GGA-PBEsol run on CuNbO3 (P-1) finished: G_Hill = 29.31 GPa, E_VRH = 74.49 GPa, νH = 0.271, speed of sound (longitudinal, polycrystalline) = 4.104 km/s, polycrystalline shear wave velocity = 2.301 km/s
PET-MAD-S 1.6 (machine-learned potential) run on In2BiSe (C2/m) finished: G_Hill = 28.19 GPa, E_VRH = 72.61 GPa, νH = 0.288, speed of sound (longitudinal, polycrystalline) = 3.505 km/s, polycrystalline shear wave velocity = 1.913 km/s, Debye temperature from elastic wave velocities = 209.5 K